Compound; Space group; Case; Method; Remark; Result
amorphous Si3N4 with 4.3 NH2 and 4.3 NH per nm²; -; etch step (*N)3Si(NH2) + HF(g) + HF(g) → (*N)2SiF(NH2) + *NH + HF(g) (HF breaking the Si-N back bond, with a second HF as the proton's relay), at a site where one Si atom starts bonded to N at 1.73, N at 1.73, N at 1.79, N at 1.79 Å, 1.16 nm² cell; transition-state theory on HSE06-D3(BJ)//r2SCAN+rVV10; "r2SCAN+rVV10 missed its lab check on barriers; a higher saddle may lie on the way; its edge-sharing tetrahedra may be unusually reactive; one patch of a glass that a learned potential made; one site of one small amorphous model; the saddle may be that of another motion; the surface is metastable, as it has a lower form"; "log10 of the rate constant of crossing the barrier in s⁻¹ (from the adsorbed state, 25 °C) -2.0; log10 of the rate constant of crossing the barrier in s⁻¹ (from the adsorbed state, 250 °C) 4.2; log10 of the rate constant of crossing the barrier in s⁻¹ (from the adsorbed state, 600 °C) 7.5"
the gas-phase abstraction SiBr4 + GeH3 → SiBr3 + GeH3Br; -; -; PBE0-D3(BJ)//ωB97X-D3(BJ); -; reaction enthalpy at 298 K 11.7 kJ/mol
the gas-phase dissociative ionization e⁻ + Co(NMe2)2 → Co(NMe2) + NMe2⁺ (rearranged) + 2 e⁻; -; -; B2GP-PLYP-D3(BJ)//ωB97X-D3(BJ); "not checked against measurements; a ground state's spin is unsure"; thermochemical threshold energy at 0 K 8.91 eV
amorphous Ga-Zn-O with Ga:Zn = 5:1; -; "Zn atom (neighbours O at 1.91, 1.93, 2.00 and 2.03 Å; nearest metal Ga at 2.84 Å; 2.54 Å from the defect) at an O vacancy (charge +2; the missing O was bonded to 3 Ga and 1 Zn; nearest metals Ga at 1.9 Å, Ga at 2.3 Å, Zn at 2.5 Å, Ga at 2.8 Å and Ga at 3.0 Å)"; DFT (r2SCAN); "not checked against measurements; a learned potential made the glass; includes a lasting rearrangement of the glass; without the cell's charged background, about 0.2 eV higher per unit of positive charge; with the core hole its sign may differ"; "initial-state Zn 1s binding-energy shift (relative to its element's mean in the defect-free film) -0.14 eV; initial-state Zn 1s binding-energy shift (relative to the same atom without the defect) -0.32 eV"
(2×1)-reconstructed Ge(100) surface with each dimer atom capped by a single H; -; etch step (*Ge)2(*GeH)GeBr + HCl(g) → (*Ge)2GeBrCl + *GeH2 (HCl breaking the Ge-Ge dimer bond), 1.28 nm² cell; r2SCAN+rVV10; -; "Ge-Cl distance at the transition state (a bond that the reaction forms) 3.26 Å; Ge-H distance at the transition state (a bond that the reaction forms) 1.79 Å; Cl-H distance at the transition state (a bond that the reaction breaks) 1.92 Å; Ge-Ge distance at the transition state (a bond that the reaction breaks) 3.11 Å; lower bound on the transition state's imaginary frequency 679 cm-1"
amorphous indium gallium zinc oxide with an atomic ratio of In:Ga:Zn = 10:1:1; -; "O atom (bonded to 2 In and 1 Ga; 3.31 Å from the defect) at an O vacancy holding one H (charge -1; as H on metal; the missing O was bonded to 4 In; nearest metals In at 2.0 Å, In at 2.0 Å, In at 2.5 Å, In at 2.5 Å and Zn at 3.4 Å)"; LAK on r2SCAN geometries; "such values missed their lab check; a learned potential made the glass; it may ionize in a larger cell; metals trap two of the electrons, and in HSE06 such forms are almost never as stable as charge +1"; quadrupole coupling C_Q of ¹⁷O 3.13 MHz
amorphous Si2N2O with 1.7 NH2, 3.4 OH and 3.4 NH per nm²; -; "N atom (bonded to 2 C and Hf; accepting an H bond from N; one of 4 alike) of intact adsorbed Hf(NMe2)4, coverage 0.85 per nm²"; HSE06 ΔSCF on r2SCAN+rVV10 geometries; "its lab check passed, but had no case like this; one small patch, and a learned potential made the glass; the surface is metastable, as it has a lower form"; "core-level N 1s binding energy (from the vacuum level of the adsorbate-free surface, calibrated to one measured line) 402.56 eV; core-level N 1s binding-energy shift (relative to the substrate's own line) 0.30 eV"
an As dangling bond (backed by two Ga) with added SH near the interface of Al2O3 on As-terminated GaAs(001); -; 0.7 Å into the GaAs from interface 1, the upper As-terminated (001) face of GaAs against Al2O3; hybrid DFT (HSE06); "one site in one model; shallow levels aren't counted; a lower structure may be missing; the passivant doesn't stay bonded at the defect; the defect moves or rebonds away from this site"; stable charge across the gap of GaAs 0.00 e
O vacancy with added 2 H near the interface of SiO2 on 4H-SiC(11-20); -; 0.6 Å into the amorphous SiO2 from interface 1; hybrid DFT (HSE06); "one site in one model; the passivant doesn't stay bonded at the defect; the defect moves or rebonds away from this site; not checked against measurements"; binding energy (positive if bound) relative to 2 separate atoms of interstitial H 2.1 Å into the amorphous SiO2 (Fermi level at the VBM of 4H-SiC) 0.52 eV
IrF6* scission to IrF5* + F* on Si-terminated IrSi (011) (axis convention b < a < c) precovered by 7.6 Si nm⁻²; -; 1.57 nm² cell; rev-vdW-DF2; "this method missed its lab check on clean surfaces' barriers; the surface itself rearranges; further bonds break past the saddle"; energy of the transition state relative to the gas-phase reactant -5.80 eV
h-BN; P63/mmc; Al on B's site next to Si on B's site, at the measured lattice, charge +1; DFT (r2SCAN); such values missed their lab check; initial-state N 1s binding-energy shift from the perfect crystal (one atom 3.1 Å from the defect's centre) 2.08 eV
amorphous In-Zn-O with In:Zn = 2:1; -; 96 O atoms, defect-free, quenched sample 5; DFT (r2SCAN); "not checked against measurements; a learned potential made the glass"; "standard deviation over atoms of the initial-state O 1s shift 0.28 eV; lowest initial-state O 1s binding-energy shift (relative to their mean) -0.68 eV; highest initial-state O 1s binding-energy shift (relative to their mean) 0.73 eV"
amorphous Si4O5N2; -; reaction Si-O + HBr → Si-Br + H-O of one molecule with one Si-O bond, at one 1.62 Å bond picked for a low transition state, with the attacked Si bonded to 2 O and 2 N, and the leaving O to 2 Si at an angle of 132° to the bond, with the molecule beside it, before it reacts; r2SCAN+rVV10; a learned potential made the glass; "Bader charge of the attacked Si 3.18 e; Bader charge of the leaving O -1.63 e; Bader charge of the molecule's Br -0.20 e; Bader charge of the transferred H 0.22 e"
Si3H8* splitting into SiH3SiH2* and SiH3* on the (112) facet of tetragonal WSi2, Si-terminated, with 14.5 Si per nm² preadsorbed; -; 1.24 nm² cell; harmonic transition-state theory on rev-vdW-DF2; "this method missed its lab check on clean surfaces' barriers; the surface itself rearranges; the layer rearranges into a lower form than its reference; an adsorbed state may be short-lived; the search may have missed a lower arrangement of the layer"; "log10 of the forward rate constant in s⁻¹ (200 °C) 1.5; log10 of the forward rate constant in s⁻¹ (300 °C) 3.3; log10 of the forward rate constant in s⁻¹ (400 °C) 4.5"
step 1,3-cyclohexadiene* → cyclo[CH2CHCHCHCHCH]* + H* on Rh(111) bearing a precoverage of 9.9 F atoms per nm²; -; 1.01 nm² cell, chd: 1,3-cyclohexadiene; optB88-vdW//rev-vdW-DF2; "the same calculation in rev-vdW-DF2 missed its lab check on clean surfaces' barriers; the clean surface's value is doubtful"; energy of the transition state less that on the clean surface, both relative to the gas -0.42 eV
amorphous In-Ga-O with In:Ga = 1:5; -; "O atom (bonded to 3 Ga; 3.99 Å from the defect) at interstitial H (charge +1; as a hydroxyl; nearest metals Ga at 2.5 Å, Ga at 2.6 Å, In at 2.8 Å, Ga at 2.8 Å and In at 2.9 Å)"; HSE06 on r2SCAN geometries; "such values missed their lab check; a learned potential made the glass"; quadrupole coupling C_Q of ¹⁷O 6.83 MHz